| compound | case | theory | force pulling the TiO back (at 99.55 fs) [eV/Å] | force pulling the TiO back (at 127.61 fs) [eV/Å] | force pulling the TiO back (at 155.68 fs) [eV/Å] | force pulling the TiO back (at 189.37 fs) [eV/Å] |
|---|---|---|---|---|---|---|
| clean TiN(100) after replacing N with 2 O at 8.4 nm⁻² | recoil ejection of TiO from the surface, kick along the outward normal to the group TiO as a whole with ligands that it shared with its neighbours, which has 1 Ti-N, 3 Ti-O and 2 O-Ti bonds to the surface and whose Ti lies 2.55 Å below the highest atom, 0.71 nm² cell at 0 K, one trajectory after a recoil of 12.57 eV | r²SCAN molecular dynamics | 0.68 | 0.38 | 0.22 | 0.17 |